Crystal & Symmetry & Theory & Result \\
\hline
Co$_5$WTi$_6$ & Cmmm & r²SCAN & shortest Ti–Co distance 2.58 angstrom; shortest Ti–W distance 2.63 angstrom \\
BaSeO$_3$ & P2$_1$/m & r²SCAN shifted to the HSE06 gap & refractive index in the long-wavelength limit 1.82; optical permittivity ε$_{opt}$ 3.31; refractive index n (λ = 589 nm) 1.85; optical birefringence (λ → ∞) 0.130; optical anisotropy Δn (589 nm) 0.139; Abbe number V$_d$ 41 \\